formula	system	method	remark	result
amorphous In-Ga-Zn-O (In:Ga:Zn = 5:1:3)	nearest metal to an H on metal at an O vacancy holding one H (charge +1)	LAK on r2SCAN geometries	such values missed their lab check; a learned potential made the glass	absolute ⁷¹Ga C_Q (mean of 5 sites where that metal is Ga) 16.5 MHz; minimum absolute ⁷¹Ga quadrupolar coupling constant C_Q among 5 sites where that atom is Ga 6.7 MHz; upper end of the range of unsigned ⁷¹Ga quadrupole couplings C_Q at 5 such gallium sites 22.1 MHz; 1σ site-to-site scatter of the unsigned ⁷¹Ga quadrupole coupling C_Q (e²qQ/h) for 5 sites where the atom in question is Ga 6.1 MHz
amorphous In-Ga-Zn-O (In:Ga:Zn = 3:1:2)	nearest metal to an H on metal at interstitial H (charge -1)	LAK on r2SCAN geometries	such values missed their lab check; a learned potential made the glass; some sites aren't minima in HSE06; some sites include a lasting rearrangement of the glass; most sites probably have a lower form	absolute ⁷¹Ga C_Q (mean of 5 sites where that metal is Ga) 17.5 MHz; minimum absolute ⁷¹Ga quadrupolar coupling constant C_Q among 5 sites where that atom is Ga 7.8 MHz; upper end of the range of unsigned ⁷¹Ga quadrupole couplings C_Q at 5 such gallium sites 27.8 MHz; 1σ site-to-site scatter of the unsigned ⁷¹Ga quadrupole coupling C_Q (e²qQ/h) for 5 sites where the atom in question is Ga 7.8 MHz
low-density amorphous InGaZnO4 (5.24 g/cm³)	metal with a share of the trapped electrons at an O vacancy holding one H (charge -1; with two electrons trapped on metals)	LAK on r2SCAN geometries	such values missed their lab check; a learned potential made the glass; some sites may ionize in a larger cell; most sites are probably less stable than at charge +1	absolute ⁷¹Ga C_Q (mean of 11 sites where that metal is Ga) 21.6 MHz; minimum absolute ⁷¹Ga quadrupolar coupling constant C_Q among 11 sites where that atom is Ga 8.6 MHz; upper end of the range of unsigned ⁷¹Ga quadrupole couplings C_Q at 11 such gallium sites 35.1 MHz; 1σ site-to-site scatter of the unsigned ⁷¹Ga quadrupole coupling C_Q (e²qQ/h) for 11 sites where the atom in question is Ga 8.5 MHz
amorphous In-Ga-Zn-O (In:Ga:Zn = 2:1:2)	nearest metal to an H on metal at an O vacancy holding one H (charge -1; with two electrons trapped on metals)	DFT-r2SCAN	such values missed their lab check; a learned potential made the glass; most sites may ionize in a larger cell; some sites include a lasting rearrangement of the glass; most sites are probably less stable than at charge +1	absolute ⁷¹Ga C_Q (mean of 7 sites where that metal is Ga) 19.6 MHz; minimum absolute ⁷¹Ga quadrupolar coupling constant C_Q among 7 sites where that atom is Ga 11.7 MHz; upper end of the range of unsigned ⁷¹Ga quadrupole couplings C_Q at 7 such gallium sites 25.9 MHz; 1σ site-to-site scatter of the unsigned ⁷¹Ga quadrupole coupling C_Q (e²qQ/h) for 7 sites where the atom in question is Ga 4.8 MHz; average absolute ⁷¹Ga C_Q of the 4 Ga sites with 3 O bonds and 1 H bonds 20.4 MHz; average absolute ⁷¹Ga C_Q of the 3 Ga sites with 4 O bonds and 1 H bonds 18.5 MHz
amorphous In-Ga-Zn-O (In:Ga:Zn = 2:3:1)	nearest metal to an H on metal at an O vacancy holding two H (charge +2)	DFT-r2SCAN	such values missed their lab check; a learned potential made the glass; some sites include a lasting rearrangement of the glass	absolute ⁷¹Ga C_Q (mean of 8 sites where that metal is Ga) 17.2 MHz; minimum absolute ⁷¹Ga quadrupolar coupling constant C_Q among 8 sites where that atom is Ga 6.9 MHz; upper end of the range of unsigned ⁷¹Ga quadrupole couplings C_Q at 8 such gallium sites 27.6 MHz; 1σ site-to-site scatter of the unsigned ⁷¹Ga quadrupole coupling C_Q (e²qQ/h) for 8 sites where the atom in question is Ga 7.3 MHz
amorphous ternary oxide containing indium and gallium in a mole ratio of 3 to 1	metal atom (of those within 4 Å) whose 1s level changes most at an O vacancy (charge +2)	DFT-r2SCAN	such values missed their lab check; a learned potential made the glass; some sites aren't minima in HSE06; some sites include a lasting rearrangement of the glass	absolute ⁷¹Ga C_Q (mean of 8 sites where that metal is Ga) 19.9 MHz; minimum absolute ⁷¹Ga quadrupolar coupling constant C_Q among 8 sites where that atom is Ga 10.4 MHz; upper end of the range of unsigned ⁷¹Ga quadrupole couplings C_Q at 8 such gallium sites 30.3 MHz; 1σ site-to-site scatter of the unsigned ⁷¹Ga quadrupole coupling C_Q (e²qQ/h) for 8 sites where the atom in question is Ga 7.1 MHz; mean ⁷¹Ga NQCC magnitude C_Q, averaged over the 5 sites bonded to 4 O 22.3 MHz; mean ⁷¹Ga NQCC magnitude C_Q, averaged over the 3 sites bonded to 5 O 16.0 MHz
amorphous ternary oxide containing gallium and zinc in a mole ratio of 5 to 1	nearest metal to an H on metal at interstitial H (charge -1)	LAK on r2SCAN geometries	such values missed their lab check; a learned potential made the glass; some sites include a lasting rearrangement of the glass; most sites probably have a lower form	upper end of the range of unsigned ⁷¹Ga quadrupole couplings C_Q at 26 such gallium sites 35.7 MHz; 1σ site-to-site scatter of the unsigned ⁷¹Ga quadrupole coupling C_Q (e²qQ/h) for 26 sites where the atom in question is Ga 7.4 MHz; average absolute ⁷¹Ga C_Q of the 11 Ga sites with 3 O bonds and 1 H bonds 21.5 MHz; average absolute ⁷¹Ga C_Q of the 13 Ga sites with 4 O bonds and 1 H bonds 22.8 MHz